When orthorhombic perovskite strontium metaplumbate is calculated with r2SCAN meta-GGA, the shear modulus is 57 GPa and the Young's modulus is 148 GPa.

When a CrO2 (110)/CoSi2 (111) stack is calculated with r²SCAN+rVV10, the work of separation is 2.99 J/m², the shortest distance across is 1.64 Å and the contact potential is 1.06 eV.

When a LaGe/Si (111) Schottky contact is calculated with r2SCAN meta-GGA, the interface energy is 0.235 J/m².

We ran r²SCAN+rVV10 on a Gd2BiO2 (101)/AlGaN2 (100) [wurtzite (11-20)] stack and found that its shortest distance across is 1.76 Å and its interface dipole is -1.29 eV.

When Cr(110) on Al2O3(01−12) (corundum structure) is calculated with r²SCAN+rVV10 with HSE06 band edges, the electron barrier is 3.76 eV.

We ran r²SCAN+rVV10 on an InGaAs2 (100) [zincblende (110)]/Ge (110) stack and found that its work of separation is 2.03 J/m², its shortest distance across is 2.44 Å and its interface dipole is -0.0671 eV.

We ran a learned potential, on a structure that it relaxed and DFT didn't on Ir3ZnGa2 (space group No. 123) (partner: Cu(111)) and found that its work of adhesion to Cu(111) by a learned potential, on a structure that it relaxed and DFT didn't is 3.34 J/m² and its wetting ratio with Cu(111) by a learned potential, on a structure that it relaxed and DFT didn't is 0.94.

When Cu2ZnSnS4 (space group I-4) is calculated with DD-r²SCANH with spin-orbit coupling, the excess of the least direct gap over the band gap by DD-r2SCANH is 0.00 eV.

When MgF2 (110) covered by CoAl (100) is calculated with r²SCAN+rVV10 with HSE06 band edges (remark: this method failed a lab check: a barrier's change between two metals on one substrate), the electron barrier is 2.15 eV and the hole barrier is 7.48 eV.

We ran r2SCAN meta-GGA on the Ta2N3Cl(001) surface (space group No. 69) and found that its surface energy is 0.24 J/m².

When Pt (001) deposited on Sr-terminated SrZrO3 (101) is calculated with r²SCAN+rVV10 (remark: this method failed a lab check: a work of adhesion's change between two substrates), the work of separation is 1.54 J/m², the work of adhesion (at most twice the metal's surface energy) is 1.54 J/m² and the contact angle is 113 degrees.

When Im-3m V(110) on P63mc AlN(11-20), fit 2 is calculated with r²SCAN+rVV10 (remark: this method failed a lab check: work of separation), the work of separation is 3.00 J/m².

When a V2AlC (0001)/GaF3 (0001) stack is calculated with r²SCAN+rVV10, the shortest distance across is 2.05 Å and the interface dipole is -1.92 eV.

We ran r²SCAN+rVV10 with HSE06 band edges on Pnma CaZrO3(100) on P-4m2 Ga2AsP(112) [zincblende (110)] and found that its valence offset (film less substrate) is -3.29 eV and its conduction offset (film less substrate) is 0.586 eV.

We ran r2SCAN meta-GGA on the Ni4RhBe4Si(310) surface (space group No. 83) (no spin) and found that its work function is 5.06 eV.

When GeAsSe (001) covered by MnS (100) is calculated with r²SCAN+rVV10 with HSE06 band edges, the valence offset (film less substrate) is 1.08 eV and the conduction offset (film less substrate) is 1.62 eV.